DFT results

CH<sub>3</sub>NC(CH<sub>3</sub>)NCH<sub>2</sub>* on Al/Sc-terminated Al<sub>3</sub>Sc(111) by rev-vdW-DF2 => shortest interfacial C–Al bond, adsorbate C to surface Al 2.15 Å, shortest interfacial C–Sc bond, adsorbate C to surface Sc 2.49 Å, shortest interfacial N–Al bond, adsorbate N to surface Al 2.01 Å, shortest interfacial N–Sc bond, adsorbate N to surface Sc 2.21 Å, longest C-N bond length in the adsorbate 1.47 Å, r(C–C) within the adsorbate 1.50 Å
cyclo[CCHCHCHCH] adsorbed on Al/Ni-terminated NiAl(110) precovered with 12.8 Al per nm², 0.94 nm² cell by rev-vdW-DF2 => shortest interfacial C–Al bond, adsorbate C to surface Al 2.05 Å, length of the longest C-C bond within the adsorbed species 1.48 Å, carbon–hydrogen bond length in the adsorbate 1.09 Å